DFT results

* SnGe₃S₂Te₂ in #6, substitutional N impurity at the S site (N_S) (5-fold site), substitution level 1/8: SevenNet-l3i5 (machine-learned potential) ΔE_sub 1.6 eV
* cubic Laves phase NbCr₂, substitutional Pt impurity at the Nb site (Pt_Nb), substitution level 1/8: DFT-PBEsol ΔE_sub -0.4 eV
* PdCo₂AuIn₆ in #6: SCAN (remark: doubtful: it includes the strain energy of another functional's geometry) E_form -0.1 eV per atom
* Mg₂CdS₂Se in #36, (100) slab, film thickness 12.3 Å: HISS calculated minimum direct energy gap 4.017 eV
* TiNb₄Ge₃ in #140, (101) slab, film thickness 9.0 Å: DFT (r2SCAN) workfunction 4.1 eV
* CsKPdH₄ in #119, (100) slab, film thickness 12.1 Å: hybrid DFT (HSE06) calculated minimum direct energy gap 3.847 eV
* SrMg₂PtGa in #107, (100) slab, film thickness 4.4 Å: DFT (r2SCAN) calculated VBM–CBM gap 0.0 eV
* PtCoO2 in R-3m, Te substituting for Pt, 1 in 7: DFT-PBEsol ΔE_sub 0.4 eV
* CuInS2, (010) film, about 8 Å thick (on the ordered crystal's own axes): hybrid DFT (HSE06) calculated minimum direct energy gap 1.843 eV
* BaAuBiSe₃ in #11, (010) slab, film thickness 6.4 Å: SCAN+rVV10 (remark: doubtful: the cells may differ in a second way, such as a distortion that only some of them made, so their differences needn't come from the stated change) VBM depth below vacuum 4.5 eV
* Ga₃Al₂NP₄ in #8, (010) slab, film thickness 7.5 Å: HISS calculated minimum direct energy gap 2.710 eV
* Y7CoI12 in R-3: DFT-PBEsol modulus of rigidity (Hill average) 12.34 GPa, E_Hill 29.73 GPa, c11 39.40 GPa, c12 11.24 GPa
* PbZnTe₂ in #160, sheet, 2-layer-thick film: DFT (LDA) (remark: doubtful) electron affinity χ 4.7 eV
* Sn₃PtS₈ in #166, sheet, layer count 1: MACE-MPA-0+D3(BJ) (machine-learned potential) E_form -0.4 eV per atom
* TiIrGe in #187: DFT (LDA) volume per atom 14 Å³ per atom
* La₆SbTe₃S₂ in #12, substitutional P impurity at the S site (P_S), substitution level 1/6: hybrid DFT (HSE06) (remark: doubtful: it includes the strain energy of another functional's geometry) ΔE_sub 0.7 eV